Computed values

When Cs2RbMnF6 (I4/m) is calculated with r²SCAN+U shifted to the HSE06 gap, the lowest photon energy with direct absorption coefficient α_dir ≥ 1 μm⁻¹ is 6.07 eV, the calculated absorption edge offset above E_g is 2.53 eV, the lowest photon energy with direct absorption coefficient α_dir ≥ 10 μm⁻¹ is 7.00 eV, the absorption coefficient at 589 nm from direct transitions is 0.00 per μm and the ideal solar cell efficiency for a 0.5 μm thick absorber with direct absorption only is 0.3 %.